When a Zn atom (with a share of the trapped electrons; neighbours O at 1.93, 1.95 and 2.01 Å; nearest metal Zn at 2.62 Å; 4.1 Å from the defect) at interstitial H (charge -1; as a hydroxyl; nearest metals Zn at 2.5 Å, Ga at 2.6 Å, Zn at 2.6 Å, Ga at 2.8 Å and In at 2.8 Å) in amorphous InGaZnO4 generated with a cooling rate of 270 K/ps is calculated with r2SCAN (remark: such values missed their lab check; a learned potential made the glass; it may ionize in a larger cell; metals trap two of the electrons, and in HSE06 such forms are almost never as stable as charge +1), the quadrupole coupling C_Q of ⁶⁷Zn is 21.1 MHz and the field-gradient asymmetry η is 0.27. When C at an interstitial site (C_i) in wurtzite AlN (lowest-energy structure taken separately for each charge) is calculated with HSE06 (remark: not checked against measurements), the transition level above valence band (+2/+1) is 2.11 eV, the pressure coefficient of the transition level's height above the valence band (+2/+1) is 3 meV/GPa and the pressure coefficient of the transition level's depth below the conduction band (+2/+1) is 40 meV/GPa.